First-principles data

## MnTiO$_{2}$Br$_{2}$, 2D sheet
DFT-PBE results
remark: doubtful
vacuum work function: 6.0 eV

## monoclinic LaLuO$_{3}$ in C2/m
DFT-PBEsol results
V/N: 14 Å3/atom

## trigonal TiSiC$_{2}$ in P3m1, P3m1 ordering, 38% unlike pairs
revPBE results
direction-averaged hole mass m$_{h}$ (harmonic mean): 0.645 mₑ

## orthorhombic MgZn$_{3}$O$_{4}$ in Amm2
LDA (VWN) results
electron band mass: 0.21 mₑ